Simulation summary

Formula; Space group; Method; Remark; Direction-averaged hole mass m_h (harmonic mean) [m_0]
Ga3B4P7; I-4m2; r²SCAN; -; 0.252
cubic Cl6GeKTl; F-43m; PBEsol; doubtful; 1.383